Crystal, Case, Theory, Remark, Result
α-cristobalite SiO2(101) with 4.9 Q3 silanols (single Si-OH) per nm², "reaction O-Hf(C5H5)(NMe2)2* + H2O + H2O → O-Hf(C5H5)(NMe2)(OH)* + HNMe2 + H2O (co-reactant's ligand exchange; following O-H* + HfCp(NMe2)3 → O-Hf(C5H5)(NMe2)2* + HNMe2; the grafted Hf is bonded to one O of the surface), surface supercell of 1.63 nm²", ωB97M-V//r2SCAN+rVV10, not checked against measurements, "co-adsorption energy of both molecules before reaction (negative if bound) -0.56 eV; reaction energy (from the separated reactants to the separated products) -0.50 eV; reaction energy (from the separated reactants to the separated products, at the best site found) -0.61 eV; reaction energy (from the separated reactants to the adsorbed products, before desorption) -1.49 eV; desorption energy of both gaseous products 0.99 eV"
the aqueous half-reaction [SnF2(OH)2(H2O)2] + 2 H⁺ + 2 e⁻ ⇌ [SnF2(H2O)] + 3 H2O, -, PBE0-D3(BJ)/SMD//B3LYP-D4 with no outer waters, the same calculation in ωB97M-V/SMD missed its lab check; the method's mean absolute error on like measurements is 0.38 V, standard reduction potential vs SHE 0.46 V
melt-quenched amorphous InGaZnO4 (quench rate 270 K/ps), "O atom (bonded to 2 Ga and 1 Zn at 1.81 to 1.98 Å), quenched structure 7, no defects", HSE06 on r2SCAN geometries, such values missed their lab check; a learned potential made the glass, quadrupole coupling C_Q of ¹⁷O 5.71 MHz
pristine (0001) facet of α-phase Al2O3, "O atom (bonded to N, and to Al of the surface) of intact adsorbed N2O, adsorbate coverage of 0.73 per nm²", r2SCAN ΔSCF on r2SCAN+rVV10 geometries, -, initial-state part of the O 1s shift (relative to the substrate's own line) 5.49 eV
an isolated pair of neutral Ti and Xe atoms, lowest electronic state found, scalar-relativistic r2SCAN, -, highest occupied orbital energy (0.25 Å apart) -4.70 eV; highest occupied orbital energy (0.3 Å apart) -5.63 eV; highest occupied orbital energy (0.35 Å apart) -5.30 eV; highest occupied orbital energy (0.4 Å apart) -5.27 eV; highest occupied orbital energy (0.45 Å apart) -3.79 eV; highest occupied orbital energy (0.5 Å apart) -4.09 eV
isolated neutral K–Re atom pair, "lowest state found, φ defined by V(r) = (Z_1Z_2e²/4πε_0r)φ(r)", scalar-relativistic r2SCAN, "not checked against measurements; lacks spin-orbit coupling, which matters here", screening function (1 Å apart) 0.00693; screening function (1.1 Å apart) 0.00489; screening function (1.2 Å apart) 0.00349; screening function (1.3 Å apart) 0.00252; screening function (1.4 Å apart) 0.00180; screening function (1.5 Å apart) 0.00128
gas-phase ion-pair formation e⁻ + nBuOH → CH3CH2CH2CHOH⁺ + H⁻ + e⁻, parent molecule: 1-butanol, ωB97M-V//ωB97X-D3(BJ), not checked against measurements, thermochemical threshold energy at 0 K 9.60 eV
tetragonal Hf0.5Zr0.5O2 (P42/nmc), "on a (101) polar-phase template at -2% epitaxial strain, in its own energetically favored orientation, one Hf16Zr16O64 quasirandom configuration", r2SCAN+rVV10, not checked against measurements, shortest edge of the pseudocubic cell 4.939 Å; middle edge of the pseudocubic cell 5.090 Å; longest edge of the pseudocubic cell 5.206 Å